Calculated properties

CH3CNHCH adsorbed on Ru(10-15)
functional: rev-vdW-DF2
remark: some starts fell apart, so it may be short-lived
d(C_ads–Ru_surf), shortest: 2.11 angstrom
longest carbon-hydrogen bond length in the adsorbate: 1.11 angstrom
longest carbon-nitrogen bond length in the adsorbate: 1.40 angstrom
internal N-H bond length of the adsorbate: 1.03 angstrom
length of the C–C bond in the adsorbed state: 1.52 angstrom